crystal	system	theory	remark	Pt 4f BE shift vs. the electrode-interior average [eV]	initial-state contribution to the Pt 4f core-level shift relative to the mean line inside the electrode [eV]	core-hole screening contribution to the Pt 4f binding energy shift from the average line position inside the electrode [eV]
amorphous Al₂O₃ layer contacted on both sides by Pt(111)	Pt atom (bonded to 9 Pt at 2.70 to 2.84 Å and 2 Al at 2.83 to 2.96 Å; in the electrode's outer plane) in a stack	PBEsol ΔSCF on r2SCAN geometries	atoms' shifts narrowly missed their lab check; one small model of the interface	-0.07	-0.28	0.21